Within PBEsol, alpha-silicon nitride (-2.4% biaxial strain in the (0001) plane, other dimensions held) is found to have a lowest q = 0 optical phonon frequency ν_opt (minus sign if imaginary) of 183.5 cm-1 and a mean clamped-ion dielectric constant of 4.287. Experiment gives unstrained Si3N4 (amorphous) an electronic permittivity of 4.2.

Within PET-OMat-S+D3(BJ) (machine-learned potential), 3R-indium monoselenide is found to have a lowest q = 0 optical phonon frequency ν_opt (minus sign if imaginary) of 38.65 cm-1.

Within PET-OMat-S (machine-learned potential), ordered In0.5Ga0.5As0.5Sb0.5 [Pmm2, no. 25] is found to have a lowest q = 0 optical phonon frequency ν_opt (minus sign if imaginary) of 49.39 cm-1.

Within r2SCAN, TiSi2C3 [I-4m2, no. 119] is found to have a lowest q = 0 optical phonon frequency ν_opt (minus sign if imaginary) of 225.2 cm-1.